Simulation summary

We ran PET-OMat-S (machine-learned potential) on Ge₂As₂Te₅ (space group P3m1, no. 156) (remark: doubtful: it includes the strain energy of another functional's geometry) and found that its relative energy vs. the P3̄m1 ordering with 29% heteroatomic pairs is 8.789 meV/atom.